DFT results

formula	symmetry	system	theory	remark	¹⁷⁷Hf isotropic hyperfine parameter a_iso [MHz]	¹⁷⁷Hf anisotropic hyperfine parameter b (A∥ = a + 2b) [MHz]
monoclinic HfO2	P21/c	Ir on Hf's site, charge +2, spin 3/2, about C1 symmetry, nucleus: Hf with 7 O at 2.02 to 2.40 Å, 3.39 Å from the atom with the most spin	PBEsol on HSE06 geometries	hardly checked against measurements for such a metal; the ground state is unsure; the isotropic part lacks core polarization	5.97	0.73